DFT results

DFT-PBEsol predicts that Ir3Pt [Imm2] has an energy of formation of 0.15 eV per atom.

r2SCAN+rVV10 predicts that orthorhombic barium strontium zirconium oxide Ba4SrZr5O15 [Cmmm, No. 65] has an energy of formation of -3.66 eV per atom.